* BiSb2Te3 [P-3m1, trigonal], nitrogen replacing tellurium (N_Te) (next to 3 Sb), 1 in 18: r²SCAN+rVV10 (remark: doubtful) substitution energy 2.31 eV